Calculated properties

- HfGeSi2O8 in Imm2, +1% biaxial strain in the (001) plane: AM05 electron effective mass 0.37 m_0